Computed values

With GFN1-xTB (tight binding), we obtain for rhombohedral In4NP3 (R3m) (-3% axial strain in the [1-100] direction) an energy relative to the unstrained cell of 4.901 meV/atom and a uniaxial stress, positive in tension of -2.050 GPa.